GGA-PBEsol gives a (100) film of Ta4W (thickness ≈ 7 Å, indexed as {210} in the underlying cubic cell, Nb substituted for the outermost Ta) a DOS within ~0.2 eV of EF of 1.030 states/eV per atom.
GGA-PBEsol gives LaScSe2 (11-20) [#166] (film thickness 11.9 Å) a DOS within ~0.2 eV of EF of 0.552 states/eV per atom.
HISS predicts that Mg6Pt5Ag (001) [#10] (film thickness 13.7 Å) has a DOS within ~0.2 eV of EF of 0.226 states/eV per atom.
r²SCAN predicts that La2Fe2P2N [#12] has a DOS within ~0.2 eV of EF of 0.683 states/eV per atom.